- ZnPaMo2O8 [I-4]: r2SCAN+U in-plane electron effective mass m*_ab 4.4 m₀, electron effective mass along [001] 8.3 m₀